Simulation summary

Formula & Case & Method & Result \\
\hline
Ir (111), bare & reaction HfCl4 → HfCl3* + Cl*, 1.02 nm² periodic slab model & r2SCAN+rVV10 & d$_{TS}$(Hf–Cl) of the bond cleaved in the reaction 3.16 Å; lower bound for the imaginary normal-mode frequency of the first-order saddle point 83 cm-1; zero-point correction to the activation energy measured from the separated reactants 0.00 eV \\
bare TiN(100) & reaction HfCp2Cl2 → Hf(C5H5)2Cl* + Cl* (HfCp2Cl2 = dichlorobis(cyclopentadienyl)hafnium), 1.16 nm² cell & r2SCAN+rVV10 & d$_{TS}$(Hf–Cl) of the bond cleaved in the reaction 3.24 Å; lower bound for the imaginary normal-mode frequency of the first-order saddle point 58 cm-1 \\